DFT results

Task: estimate the RPBE ΔSCF on r²SCAN+rVV10 geometries result for a Co atom (in C10H10Co2O4; bonded to 3 C and Co, and to 4 Ir of the surface) of reacted dicobalt hexacarbonyl tert-butylacetylene (split into C10H10Co2O4 (on Ir), CO (on Ir and O) and CO2 (with O from the slab, with no bond to the surface)) on 0.25 ML O(fcc)/Ir(111)-(2×2) (adsorption density 0.98 nm⁻²) (remark: its lab check passed, but had no case like this; its calibration, in a metal, may not carry over; other products may be lower; less sure for a transition metal in a compound).
Answer: BE(Co 2p3/2) relative to the Fermi edge with single-line experimental calibration 778.93 eV

Q: What does RPBE ΔSCF on r²SCAN+rVV10 geometries give for a surface Co atom (bonded to 7 Si, and to S of the adsorbate; 0.6 Å below the adsorbate-free surface's top heavy atom) beside intact adsorbed SO2 on Si-terminated bare CoSi2(111) surface (outermost trilayer Si-Co-Si) (adsorption density 0.91 nm⁻²) (remark: its lab check passed, but had no case like this; its calibration, in a metal, may not carry over)?
A: The BE(Co 2p3/2) relative to the Fermi edge with single-line experimental calibration is 778.74 eV.

Task: estimate the r²SCAN ΔSCF on r²SCAN+rVV10 geometries result for a surface Co atom (bonded to 9 Co, and to N and F of the adsorbate; 0.3 Å above the adsorbate-free surface's top heavy atom) beside reacted NF3 (split into N (on Co) and 3 × F (on Co)) on clean Co(0001) surface (adsorption density 1.19 nm⁻²) (remark: its lab check passed, but had no case like this; its calibration, in a metal, may not carry over; other products may be lower; about the mean of a spin-split line).
Answer: BE(Co 2p3/2) relative to the Fermi edge with single-line experimental calibration 778.38 eV

Q: What does HSE06 ΔSCF on r²SCAN+rVV10 geometries give for a Co atom (bonded to 3 C and N, and to Si of the surface) of intact adsorbed Co(CO)3(NO) on p(2×2) asymmetric-dimer reconstruction of clean Si(100) (adsorption density 0.85 nm⁻²) (remark: its lab check passed, but had no case like this; its calibration, in a metal, may not carry over; less sure for a transition metal in a compound)?
A: The Co 2p3/2 BE (vs. E_vac of the adsorbate-free surface, one-point calibration to experiment) is 785.35 eV.

Q: What does r²SCAN ΔSCF on r²SCAN+rVV10 geometries give for a Co atom (bonded to 4 C, and to 2 Si and 2 Ni of the surface) of intact adsorbed CoCp(CO)2 on clean NiSi(010) (Pnma setting, b the shortest axis) (adsorption density 0.89 nm⁻²) (remark: its lab check passed, but had no case like this; the thin slab distorts; the surface is metastable, as it has a lower form; partly dissociated, with a bond stretched by over 18%; its calibration, in a metal, may not carry over; a bond of the surface opens; less sure for a transition metal in a compound)?
A: The BE(Co 2p3/2) relative to the Fermi edge with single-line experimental calibration is 778.81 eV.

Q: What does PBEsol ΔSCF on r²SCAN+rVV10 geometries give for a Co atom (in C10H8Co; bonded to 10 C, and to Ru of the surface) of reacted CoCp2 (split into C10H8Co (on Ru) and 2 × H (on Ru)) on bare RuAl(110) surface (adsorption density 1.00 nm⁻²) (remark: its lab check passed, but had no case like this; its calibration, in a metal, may not carry over; other products may be lower; less sure for a transition metal in a compound)?
A: The BE(Co 2p3/2) relative to the Fermi edge with single-line experimental calibration is 779.29 eV.

Q: What does r²SCAN ΔSCF on r²SCAN+rVV10 geometries give for a Co atom (bonded to 7 C, and to Ga of the surface) of intact adsorbed CoCp(CO)2 on bare amorphous InGaZnO4 (coverage 0.86 per nm²) (remark: its lab check passed, but had no case like this; one small patch, and a learned potential made the glass; its calibration, in a metal, may not carry over; a bond of the surface opens; less sure for a transition metal in a compound)?
A: The Co 2p3/2 BE (vs. E_vac of the adsorbate-free surface, one-point calibration to experiment) is 786.49 eV.

Q: What does r²SCAN ΔSCF on r²SCAN+rVV10 geometries give for a Co atom (in C10H10Co2O4; bonded to 4 C and H, and to 2 Rh of the surface) of reacted dicobalt hexacarbonyl tert-butylacetylene (split into C10H10Co2O4 (on Rh) and 2 × CO (on Rh)) on clean Rh(111) surface (adsorption density 1.01 nm⁻²) (remark: its lab check passed, but had no case like this; its calibration, in a metal, may not carry over; other products may be lower; less sure for a transition metal in a compound)?
A: The BE(Co 2p3/2) relative to the Fermi edge with single-line experimental calibration is 778.89 eV.

Task: estimate the RPBE ΔSCF on r²SCAN+rVV10 geometries result for a Co atom (in C6H5CoO; bonded to 6 C, and to 3 W of the surface) of reacted CoCp(CO)2 (split into C6H5CoO (on W) and CO (on W)) on bare W(110) (coverage 0.88 per nm²) (remark: its lab check passed, but had no case like this; its calibration, in a metal, may not carry over; other products may be lower; less sure for a transition metal in a compound).
Answer: BE(Co 2p3/2) relative to the Fermi edge with single-line experimental calibration 778.90 eV